At the PBE level, HfSnO4 (space group P-4m2, No. 115) shows a mean atomic volume of 11.6 Å³ per atom. According to r²SCAN, Hf4NbN5 (space group I4/mmm, No. 139) has a N(E) within ~0.2 eV of EF of 0.278 states/eV per atom. According to LAK, CoNiGeSi (space group Pm, No. 6) (applied [001]–[010] shear of +6.75%) has a N(E) within ~0.2 eV of EF of 0.335 states/eV per atom. At the r²SCAN level, Lu2NiSi4O12 (space group C2/m, No. 12) shows a magnetic moment per atom of 0.10 μB per atom.